| compound | symmetry | case | method | result |
|---|---|---|---|---|
| C10H4Br4N2 | Cc | under 2 GPa pressure | HISS | computed Eg 4.38 eV |
| Ba2Au3In4Ga | P-4m2 | -1.5% biaxial strain in the (100) plane, other dimensions held | r2SCAN meta-GGA | mean density of states in a window of roughly ±0.2 eV centred on EF 0.490 states/eV per atom; mean biaxial stress (tension positive) -2.225 GPa |
| Ru7Ga3 | C2/m | - | MACE-MPA-0 (machine-learned potential) | mean atomic volume 14.1 Å^3/atom |
| Ta2Pd4Au3 | C2/m | - | HSE06 hybrid DFT | mean density of states in a window of roughly ±0.2 eV centred on EF 0.196 states/eV per atom |